Simulation summary

TaMoS4 (P-6m2) by rev-vdW-DF2 -> lattice constant a 3.246 Å, lattice constant c 12.25 Å, density 6.021 g/cm³, mean distance to the nearest neighbour 2.443 Å
AuLiTe (No. 70), uniaxial strain ε = +3% along [010] by GGA-PBE -> lattice constant a 10.14 Å, lattice constant b 11.11 Å, lattice constant c 11.53 Å, density 6.782 g/cm³, mean distance to the nearest neighbour 2.714 Å, shortest distance from Te to its first shell of neighbours 2.605 Å
ordered Mg0.5Cd0.5SnO3 (No. 146), uniaxial strain ε = +3% along [0001] by r²SCAN -> lattice constant a 5.363 Å, lattice constant c 14.86 Å, density 6.327 g/cm³, mean distance to the nearest neighbour 2.074 Å, shortest distance from O to its first shell of neighbours 2.044 Å, longest distance from O to its first shell of neighbours 2.235 Å
Fe2Ni6Pd3Pt (No. 25) by GGA-PBE -> lattice constant a 3.678 Å, lattice constant b 3.720 Å, lattice constant c 11.13 Å, density 10.66 g/cm³, mean distance to the nearest neighbour 2.560 Å
ordered SiAs0.5P0.5, 2D form by GGA-PBE -> lattice constant a 3.611 Å, lattice constant b 20.93 Å, mean distance to the nearest neighbour 2.313 Å, height between the outermost atoms 4.792 Å, shortest distance from Si to its first shell of neighbours 2.270 Å, longest distance from Si to its first shell of neighbours 2.435 Å
YFe6GaGe5 (P6mm) by GGA-PBE -> lattice constant a 5.092 Å, lattice constant c 8.145 Å
kalsilite (AlKO4Si) (No. 173) by GGA-PBEsol -> lattice constant a 5.158 Å, lattice constant c 8.807 Å, density 2.588 g/cm³, mean distance to the nearest neighbour 1.832 Å, shortest distance from O to its first shell of neighbours 1.627 Å, longest distance from O to its first shell of neighbours 1.752 Å; vs measured: a = 5.16, c = 8.703 Å (kalsilite, 298 K, X-ray diffraction), density 2.618 g/cm³ (kalsilite, 298 K, X-ray diffraction)
AgCuLiS2 (No. 119), P = 4 GPa by GGA-PBEsol -> lattice constant a 3.567 Å, lattice constant c 11.60 Å, density 5.454 g/cm³, mean distance to the nearest neighbour 2.407 Å, shortest distance from Li to its first shell of neighbours 2.277 Å, longest distance from Li to its first shell of neighbours 2.523 Å
AsMg3P (No. 67), uniaxial strain ε = -1.2% along [001] by GGA-PBEsol -> lattice constant a 8.488 Å, lattice constant b 8.732 Å, lattice constant c 5.997 Å, density 2.672 g/cm³, mean distance to the nearest neighbour 2.600 Å, shortest distance from Mg to its first shell of neighbours 2.579 Å
ordered Ge0.5Si0.5O2 (No. 9) by GGA-PBE -> lattice constant a 5.117 Å, lattice constant b 8.881 Å, lattice constant c 8.510 Å, density 2.830 g/cm³, β of the conventional cell 91.81 °
CoNi2Pt (No. 47) by GGA-PBEsol -> lattice constant a 2.588 Å, lattice constant b 3.516 Å, lattice constant c 5.149 Å, density 13.16 g/cm³, mean distance to the nearest neighbour 2.460 Å
HfZr3O8 (Pm) by GGA-PBEsol -> lattice constant a 5.378 Å, lattice constant b 3.411 Å, lattice constant c 7.635 Å, density 6.878 g/cm³, mean distance to the nearest neighbour 2.083 Å, β of the conventional cell 90.21 °
zinc-blende tin carbide by GGA-PBEsol -> lattice constant a 5.034 Å, density 6.806 g/cm³, mean distance to the nearest neighbour 2.180 Å
Ga3PSb2 (No. 44) by GGA-PBE -> lattice constant a 4.225 Å, lattice constant b 12.67 Å, lattice constant c 5.968 Å, density 5.028 g/cm³, mean distance to the nearest neighbour 2.493 Å
Co2PrSn9 (No. 191) by GGA-PBE -> lattice constant a 9.173 Å, lattice constant c 4.105 Å
ordered Al0.75In0.25As (No. 215) by GGA-PBE -> lattice constant a 5.839 Å, density 4.132 g/cm³, mean distance to the nearest neighbour 2.512 Å, shortest distance from Al to its first shell of neighbours 2.494 Å, longest distance from Al to its first shell of neighbours 2.494 Å
L10 FeNi, uniaxial strain ε = -0.75% along [001] by GGA-PBE -> lattice constant a 2.522 Å, lattice constant c 3.548 Å, density 8.431 g/cm³, mean distance to the nearest neighbour 2.515 Å, shortest distance from Ni to its first shell of neighbours 2.515 Å, longest distance from Ni to its first shell of neighbours 2.522 Å; vs measured: unstrained FeNi (tetrataenite, P4/mmm): density 8.275 g/cm³ (calculated from cell); unstrained FeNi (tetrataenite, tetraauricupride type, P4/mmm): a = 2.533, c = 3.582 Å (primitive tetragonal cell, Z=1)
Cu2MnO8V3 (No. 159) by PBE+U -> lattice constant a 5.983 Å, lattice constant c 10.04 Å
HfZrTi2O8 (C222), +3% biaxial strain in the (001) plane by GGA-PBE -> lattice constant a 5.703 Å, lattice constant b 10.51 Å, lattice constant c 5.344 Å, density 5.116 g/cm³, mean distance to the nearest neighbour 2.014 Å, shortest distance from Ti to its first shell of neighbours 2.000 Å
Zn2SSe (R3m), +0.75% uniaxial strain along [1-100] by GGA-PBE -> lattice constant a 3.967 Å, lattice constant c 19.33 Å, density 4.596 g/cm³, mean distance to the nearest neighbour 2.388 Å, shortest distance from Zn to its first shell of neighbours 2.354 Å, longest distance from Zn to its first shell of neighbours 2.479 Å
Co2Fe (No. 164) by GGA-PBE -> lattice constant a 2.509 Å, lattice constant c 6.176 Å, density 8.570 g/cm³, mean distance to the nearest neighbour 2.479 Å
ordered PbSe0.5Te0.5 (No. 26), (100) plane strained biaxially by -1.5% by GGA-PBEsol -> lattice constant a 4.488 Å, lattice constant b 4.373 Å, lattice constant c 12.51 Å, density 8.400 g/cm³, mean distance to the nearest neighbour 3.053 Å, shortest distance from Te to its first shell of neighbours 3.100 Å
SSeW (No. 8), uniaxial strain ε = +1.5% along [010] by PBE+D3(BJ) -> lattice constant a 12.63 Å, lattice constant b 3.268 Å, lattice constant c 5.556 Å, density 8.647 g/cm³, mean distance to the nearest neighbour 2.448 Å, shortest distance from S to its first shell of neighbours 2.400 Å
rutile-type vanadium(II) fluoride, (001) plane strained biaxially by -0.5% by GGA-PBE -> lattice constant a 4.805 Å, lattice constant c 3.300 Å, density 3.877 g/cm³, mean distance to the nearest neighbour 2.086 Å, shortest distance from F to its first shell of neighbours 2.086 Å, longest distance from F to its first shell of neighbours 2.108 Å; vs measured: unstrained VF2 (P42/mnm): density 3.96 g/cm³ (293 K); unstrained VF2 (rutile, P42/mnm): a = 4.8, c = 3.24 Å (X-ray diffraction)